{"compound": "iodine pentafluoride", "space_group": "Cmc2₁", "system": "+3% equibiaxial strain in (001), other strain components zero", "method": "HSE06+D3", "calculated energy band gap [eV]": 6.6}
{"compound": "LaFeSi", "space_group": "P4/nmm", "system": "(100) in-plane biaxial strain of +1.5%", "method": "HSE06 hybrid DFT", "calculated energy band gap [eV]": 0.0}
{"compound": "YPtMn", "space_group": "Pmma", "system": "on the lattice of YNiMn", "method": "DFT (PBEsol)", "calculated energy band gap [eV]": 0.0}
{"compound": "Ca₃ScPt₄", "space_group": "P4/mmm", "method": "HSE06 hybrid DFT", "calculated energy band gap [eV]": 0.0}
{"compound": "Ba6SnO8", "space_group": "Fm-3m", "method": "DFT-LDA", "calculated energy band gap [eV]": 1.7}
{"compound": "CsTlSe", "space_group": "P4/nmm", "method": "rMS-RPBEl", "calculated energy band gap [eV]": 1.3}
{"compound": "C₂MgN₂Se₂", "space_group": "P2₁/c", "system": "pressurized to 3 GPa", "method": "HSE12s", "calculated energy band gap [eV]": 3.9}
{"compound": "Hf₄V₂Ge₅", "space_group": "Ibam", "method": "r2SCAN+rVV10", "calculated energy band gap [eV]": 0.0}
{"compound": "BaMgO₂", "space_group": "P4/mmm", "method": "DFT-LDA", "remark": "doubtful: the gap is so narrow that the bands may be crossed or inverted", "calculated energy band gap [eV]": 0.0}
{"compound": "strontium nickel niobate", "space_group": "P-3m1", "method": "optB88-vdW", "calculated energy band gap [eV]": 1.5}
{"compound": "Rh₂Ni₄In₇Sn", "space_group": "Pm", "system": "using the Rh₂Pt₄In₇Sn cell parameters", "method": "r2SCAN meta-GGA", "calculated energy band gap [eV]": 0.0}
{"compound": "CdSnSSe", "space_group": "P6₃mc", "method": "rev-vdW-DF2", "calculated energy band gap [eV]": 0.6}
{"compound": "GeTe₅", "space_group": "Cmcm", "method": "HSE06 hybrid DFT", "calculated energy band gap [eV]": 0.0}
{"compound": "C₁₀H₈Br₂F₂N₂Pt", "space_group": "P-1", "system": "pressurized to 0.5 GPa", "method": "DD-RSH-CAM", "calculated energy band gap [eV]": 5.1}
{"compound": "CaZrSeO₆", "space_group": "P312", "method": "HSE06 hybrid DFT", "calculated energy band gap [eV]": 3.9}
{"compound": "titanium(III) oxychloride", "system": "two-dimensional structure", "method": "HSEsol", "calculated energy band gap [eV]": 0.0}
{"compound": "CdPb₂Sn₃Te₅Se", "space_group": "Cm", "method": "HSE06 hybrid DFT", "calculated energy band gap [eV]": 0.3}
{"compound": "Y₂S₂Se", "space_group": "R-3m", "system": "using the Bi₂S₂Se cell parameters", "method": "rev-vdW-DF2", "calculated energy band gap [eV]": 2.3}
{"compound": "W₂Mo₂CrC₅", "space_group": "Amm2", "system": "-4.5% equibiaxial strain in (001), other strain components zero", "method": "r2SCAN-L", "calculated energy band gap [eV]": 0.0}
{"compound": "YSc₂InN", "space_group": "P4/mmm", "system": "(100) in-plane biaxial strain of +3%", "method": "HSE06 hybrid DFT", "calculated energy band gap [eV]": 0.0}
{"compound": "Ag₂TeCl₆", "space_group": "R-3", "system": "(11-20) in-plane biaxial strain of +0.5%", "method": "TASK", "calculated energy band gap [eV]": 3.1}
{"compound": "Ba₂GaO₃Br", "space_group": "P4/nmm", "system": "pressurized to 9 GPa", "method": "DFT (PBEsol)", "calculated energy band gap [eV]": 2.3}
{"compound": "Rb₂CdGeSe₄", "space_group": "I-4", "system": "I-4-type order, 100% pairs of dissimilar atoms", "method": "DFT (PBEsol)", "calculated energy band gap [eV]": 1.5}
{"compound": "YRh₂GaSi", "space_group": "P4/nmm", "method": "DFT (PBEsol)", "calculated energy band gap [eV]": 0.0}